* BiSbTe₃ [Cm]: LDA (remark: doubtful: it includes the strain energy of another functional's geometry) energy of mixing from Bi2Te3 and Sb2Te3 in the R3m structure 1.466 meV/atom
* BiSb₃Te₆ [Cm]: HISS (remark: doubtful: it includes the strain energy of another functional's geometry) energy of mixing from Bi2Te3 and Sb2Te3 in the R3m structure 0.167 meV/atom